{"compound": "AgBa6Rh2", "space_group": "C2/m, monoclinic", "system": "gap: HSE06", "method": "r²SCAN+rVV10, with independent particles", "layer thickness d (OD = 3, λ = 193 nm) [nm]": 94, "optical constant n of the film at a wavelength of 193 nm": 1.16, "film extinction coefficient at 193 nm": 1.18}
{"compound": "BiCa2", "space_group": "I4/mmm, tetragonal", "system": "gap: own", "method": "r²SCAN with the gap of VASP's r²SCAN+rVV10, with independent particles", "layer thickness d (OD = 3, λ = 193 nm) [nm]": 62, "optical constant n of the film at a wavelength of 193 nm": 1.03, "film extinction coefficient at 193 nm": 1.82}
{"compound": "ScFeCo2", "space_group": "Fm-3m", "system": "gap: HSE06", "method": "r²SCAN, with independent particles", "layer thickness d (OD = 3, λ = 193 nm) [nm]": 54, "optical constant n of the film at a wavelength of 193 nm": 0.80, "film extinction coefficient at 193 nm": 2.12}
{"compound": "ThPd4", "space_group": "Imma", "system": "gap: HSE06", "method": "r²SCAN, with independent particles", "layer thickness d (OD = 3, λ = 193 nm) [nm]": 44, "optical constant n of the film at a wavelength of 193 nm": 1.27, "film extinction coefficient at 193 nm": 2.47}
{"compound": "Al2V", "space_group": "I41/amd, tetragonal", "system": "gap: HSE06", "method": "r²SCAN, with independent particles", "layer thickness d (OD = 3, λ = 193 nm) [nm]": 34, "optical constant n of the film at a wavelength of 193 nm": 1.75, "film extinction coefficient at 193 nm": 3.12}
{"compound": "hetaerolite (Mn2O4Zn)", "system": "gap: HSE06", "method": "r²SCAN with the gap of HSE06, with independent particles", "layer thickness d (OD = 3, λ = 193 nm) [nm]": 99, "optical constant n of the film at a wavelength of 193 nm": 2.69, "film extinction coefficient at 193 nm": 1.04}
{"compound": "Co2Nd5O12", "space_group": "C2/m, monoclinic", "system": "gap: HSE06", "method": "r²SCAN, with independent particles", "layer thickness d (OD = 3, λ = 193 nm) [nm]": 132, "optical constant n of the film at a wavelength of 193 nm": 2.21, "film extinction coefficient at 193 nm": 0.79}
{"compound": "Mg3ZnGa3", "space_group": "C2/m", "system": "gap: HSE06", "method": "r²SCAN, with independent particles", "layer thickness d (OD = 3, λ = 193 nm) [nm]": 61, "optical constant n of the film at a wavelength of 193 nm": 0.35, "film extinction coefficient at 193 nm": 1.97}
{"compound": "AgIn5La", "space_group": "P4/mmm, tetragonal", "system": "gap: HSE06", "method": "PBEsol, with independent particles", "layer thickness d (OD = 3, λ = 193 nm) [nm]": 64, "optical constant n of the film at a wavelength of 193 nm": 0.56, "film extinction coefficient at 193 nm": 1.85}
{"compound": "double perovskite IrLa2O6Zn", "system": "gap: own", "method": "r²SCAN, with independent particles", "layer thickness d (OD = 3, λ = 193 nm) [nm]": 86, "optical constant n of the film at a wavelength of 193 nm": 2.39, "film extinction coefficient at 193 nm": 1.21}
{"compound": "Ge6La2Zn3", "space_group": "Cmcm, orthorhombic", "system": "gap: HSE06", "method": "r²SCAN, with independent particles", "layer thickness d (OD = 3, λ = 193 nm) [nm]": 47, "optical constant n of the film at a wavelength of 193 nm": 0.99, "film extinction coefficient at 193 nm": 2.37}
{"compound": "Al3Hf2Ru", "space_group": "P63/mmc, hexagonal", "system": "gap: HSE06", "method": "PBEsol, with independent particles", "layer thickness d (OD = 3, λ = 193 nm) [nm]": 42, "optical constant n of the film at a wavelength of 193 nm": 2.05, "film extinction coefficient at 193 nm": 2.50}
{"compound": "AgIn2Y", "space_group": "I4/mmm, tetragonal", "system": "gap: HSE06", "method": "r²SCAN, with independent particles", "layer thickness d (OD = 3, λ = 193 nm) [nm]": 60, "optical constant n of the film at a wavelength of 193 nm": 0.91, "film extinction coefficient at 193 nm": 1.90}
{"compound": "AgBaGa6", "space_group": "P4/mmm, tetragonal", "system": "gap: HSE06", "method": "r²SCAN, with independent particles", "layer thickness d (OD = 3, λ = 193 nm) [nm]": 61, "optical constant n of the film at a wavelength of 193 nm": 0.66, "film extinction coefficient at 193 nm": 1.90}
{"compound": "AuNb2Ta", "space_group": "Cmmm, orthorhombic", "system": "gap: HSE06", "method": "r²SCAN, with independent particles", "layer thickness d (OD = 3, λ = 193 nm) [nm]": 37, "optical constant n of the film at a wavelength of 193 nm": 1.44, "film extinction coefficient at 193 nm": 2.87}
{"compound": "MnSiV6", "space_group": "Pm-3, cubic", "system": "gap: HSE06", "method": "r²SCAN, with independent particles", "layer thickness d (OD = 3, λ = 193 nm) [nm]": 45, "optical constant n of the film at a wavelength of 193 nm": 1.24, "film extinction coefficient at 193 nm": 2.43}
{"compound": "Ba3CaPd", "space_group": "Cm, monoclinic", "system": "gap: HSE06", "method": "r²SCAN, with independent particles", "layer thickness d (OD = 3, λ = 193 nm) [nm]": 122, "optical constant n of the film at a wavelength of 193 nm": 0.68, "film extinction coefficient at 193 nm": 0.93}
{"compound": "GaO4Ru", "space_group": "P21/c, monoclinic", "system": "gap: HSE06", "method": "r²SCAN with the gap of HSE06, with independent particles", "layer thickness d (OD = 3, λ = 193 nm) [nm]": 97, "optical constant n of the film at a wavelength of 193 nm": 2.31, "film extinction coefficient at 193 nm": 1.07}
{"compound": "B2Ni3Zn", "space_group": "C2/m, monoclinic", "system": "gap: HSE06", "method": "r²SCAN, with independent particles", "layer thickness d (OD = 3, λ = 193 nm) [nm]": 52, "optical constant n of the film at a wavelength of 193 nm": 1.72, "film extinction coefficient at 193 nm": 2.06}
{"compound": "V12Ge3Sb", "space_group": "Pmmm", "system": "gap: HSE06", "method": "PBEsol, with independent particles", "layer thickness d (OD = 3, λ = 193 nm) [nm]": 48, "optical constant n of the film at a wavelength of 193 nm": 1.88, "film extinction coefficient at 193 nm": 2.19}
{"compound": "MgPRh", "space_group": "P21/c, monoclinic", "system": "gap: HSE06", "method": "r²SCAN+rVV10, with independent particles", "layer thickness d (OD = 3, λ = 193 nm) [nm]": 60, "optical constant n of the film at a wavelength of 193 nm": 1.81, "film extinction coefficient at 193 nm": 1.79}
{"compound": "Al3PdTa2", "space_group": "P63/mmc, hexagonal", "system": "gap: HSE06", "method": "PBEsol, with independent particles", "layer thickness d (OD = 3, λ = 193 nm) [nm]": 40, "optical constant n of the film at a wavelength of 193 nm": 1.99, "film extinction coefficient at 193 nm": 2.63}
{"compound": "GaPPd5", "space_group": "P4/mmm, tetragonal", "system": "gap: HSE06", "method": "r²SCAN, with independent particles", "layer thickness d (OD = 3, λ = 193 nm) [nm]": 72, "optical constant n of the film at a wavelength of 193 nm": 1.72, "film extinction coefficient at 193 nm": 1.48}
{"compound": "Bi2CrTi4", "space_group": "I4/mcm, tetragonal", "system": "gap: HSE06", "method": "r²SCAN+rVV10, with independent particles", "layer thickness d (OD = 3, λ = 193 nm) [nm]": 47, "optical constant n of the film at a wavelength of 193 nm": 1.23, "film extinction coefficient at 193 nm": 2.34}